First-principles data

Formula, Symmetry, Method, Bulk modulus [GPa], experiment
Al3GaBP5, Cm, GGA-PBEsol, 95, -
tetragonal scheelite BiVO4, I41/a, MACE-MPA-0+D3(BJ) (machine-learned potential), 136, BiVO4 (C2/c): bulk modulus = 150 GPa